Computed values

| Crystal | Method | Remark | log10 of the high-pressure-limit rate constant in s⁻¹ at 200 °C | log10 of the high-pressure-limit rate constant in s⁻¹ at 300 °C | log10 of the high-pressure-limit rate constant in s⁻¹ at 400 °C |
|---|---|---|---|---|---|
| gas-phase reaction GeH3(NMe2) → GeH2 + HNMe2 | transition-state theory on PBE0-D3(BJ) | not checked against measurements | -9.6 | -5.6 | -2.8 |
| gas-phase reaction In(NEt2) → InH + EtN=CHMe | transition-state theory on ωB97M-V//PBE0-D3(BJ) | not checked against measurements; the saddle lies below the separated products | 0.5 | 2.9 | 4.5 |
| gas-phase reaction Cd(OEt)2 → Cd(OH)(OEt) + C2H4 | transition-state theory on PBE0-D3(BJ) | not checked against measurements | -11.8 | -7.3 | -4.1 |
| gas-phase reaction S(OiPr)2 → S(OH)(OiPr) + propene | transition-state theory on CCSD(T)//PBE0-D3(BJ) | not checked against measurements | -11.3 | -6.9 | -3.7 |
| the gas-phase reaction BH2(OtBu) → BH + tBuOH | transition-state theory on r2SCAN-D4//PBE0-D3(BJ) | not checked against measurements; the saddle lies below the separated products; the program warned about an electronic state | -38.9 | -29.0 | -22.1 |
| gas-phase reaction TiCpEt3 → TiCpHEt2 + C2H4 | transition-state theory on ωB97M-V//PBE0-D3(BJ) | not checked against measurements | -1.7 | 0.9 | 2.7 |
| gas-phase reaction BH2(SMe) → BH + MeSH | transition-state theory on PBE0-D3(BJ) | not checked against measurements; the saddle lies below the separated products | -35.2 | -26.0 | -19.5 |
| gas-phase reaction Ge(OEt)4 → Ge(OH)(OEt)3 + C2H4 | transition-state theory on ωB97M(2)//PBE0-D3(BJ) | not checked against measurements | -14.5 | -9.5 | -5.9 |
| gas-phase reaction AlH2Et → AlH3 + C2H4 | transition-state theory on ωB97M(2)//PBE0-D3(BJ) | not checked against measurements | -1.8 | 0.7 | 2.5 |
| gas-phase reaction PH2(NEtMe) → PH3 + MeN=CHMe | transition-state theory on ωB97M-V//PBE0-D3(BJ) | not checked against measurements | -24.3 | -17.7 | -13.1 |
| gas-phase reaction GeCl3(NEtMe) → GeCl3(NHMe) + C2H4 | transition-state theory on r2SCAN-D4//PBE0-D3(BJ) | not checked against measurements | -16.7 | -11.4 | -7.7 |
| gas-phase reaction AlH2(NHtBu) → AlH2(NH2) + Me2C=CH2 | transition-state theory on ωB97M-V//PBE0-D3(BJ) | not checked against measurements | -21.0 | -14.9 | -10.7 |
| gas-phase reaction ZrCl3(OEt) → ZrHCl3 + MeCHO | transition-state theory on r2SCAN-D4//PBE0-D3(BJ) | not checked against measurements; the saddle lies below the separated products | -11.8 | -6.4 | -3.3 |
| the gas-phase reaction SiH3(NH2) → SiH2 + NH3 | transition-state theory on PBE0-D3(BJ) | not checked against measurements | -18.6 | -13.0 | -9.1 |
| gas-phase reaction W(OEt)6 → WH(OEt)5 + MeCHO | transition-state theory on PBE0-D3(BJ) | not checked against measurements | -11.4 | -7.2 | -4.2 |
| gas-phase reaction Nb(NtBu)(NEt2)3 → Nb(NtBu)(NHEt)(NEt2)2 + C2H4 | transition-state theory on ωB97M(2)//PBE0-D3(BJ) | not checked against measurements | -16.9 | -11.6 | -7.8 |